Simulation summary

PBEsol on HSE06 geometries gives a defect pair of a chlorine substitutional on oxygen and a native oxygen interstitial in alpha-Al2O3 (charge 0, spin 1/2, about C1 symmetry, nucleus: Al with 7 O at 1.87 to 2.18 Å, 1.95 Å from the atom with the most spin) (remark: this charge is never the stable one; the isotropic part lacks core polarization) an isotropic hyperfine parameter a for ²⁷Al of -22.2 MHz and a b(²⁷Al) = (A∥ − A_iso)/2 of -0.99 MHz.
harmonic transition-state theory on rev-vdW-DF2 gives the decomposition of *(CH3)2NNH2 to *N(CH3)2 and *NH2 on CH2CHCHCH2-modified Ru(0001) (CH2CHCHCH2 coverage 2.0 nm⁻²) (1.02 nm² cell) (remark: this method missed its lab check on clean surfaces' barriers; may be too fast, as any rise to the separated fragments isn't counted) a 200 °C forward rate constant, log10(k/s⁻¹) of 10.8, a 300 °C forward rate constant, log10(k/s⁻¹) of 11.2 and a 400 °C forward rate constant, log10(k/s⁻¹) of 11.5.
HISS predicts that the hydrogen interstitial in zinc-blende GaP in F-43m, #216 (net spin 1 μB at charge 0 and 0 μB at charge -1, in a metastable form at charge -1) (remark: one charge is never the lowest (negative U)) has a mass-weighted lattice relaxation ΔQ between the 0 and -1 charge states of 2.51 amu^½ Å and a max. atomic displacement, 0/-1 of 0.25 Å.
r²SCAN gives an O atom (bonded to 1 In, 1 Ga and 1 Zn; to 2 Ga and 1 Zn without the defect; 3.00 Å from the defect) at an O vacancy with one H 2.7 Å away (charge -1; as H on metal; the missing O was bonded to 1 In, 1 Ga and 1 Zn; the metals nearest to the vacant site are In at 1.3 Å, Ga at 1.6 Å, Zn at 2.7 Å, In at 3.1 Å and Ga at 3.4 Å) in InGaZnO4 quenched into the amorphous state at 270 K ps⁻¹ (remark: not checked against measurements; a learned potential made the glass; metals trap two of the electrons, and in HSE06 such forms are almost never as stable as charge +1; without the cell's charged background, about 0.2 eV higher per unit of positive charge; with the core hole its sign may differ) a ΔEB(O 1s, initial state) with respect to the pristine-film O average of -0.23 eV and a ΔEB(O 1s, initial state) with respect to the same site in the defect-free cell of -0.33 eV.